Calculated properties

We ran MACE-MPA-0 (machine-learned potential) on TaNbN2 (Amm2) (under uniaxial strain of -1% in the [100] direction) and found that its atomic volume is 11 Å³ per atom.
When In2GaAl3N6 (Cm) (+0.75% biaxial strain in the (001) plane) is calculated with GGA-PBEsol, the electron effective mass m* is 0.20 m_e.
When MnCo (P4/mmm) ((110)-plane biaxial strain: -1%) is calculated with GGA-PBE (remark: doubtful: it includes the strain energy of another functional's geometry), the energy relative to the unstrained structure is 11.39 meV atom⁻¹.
We ran HSE06@PBE on Ga4Al2P3Sb3 (P-4m2) and found that its computed electronic band gap is 0.9 eV.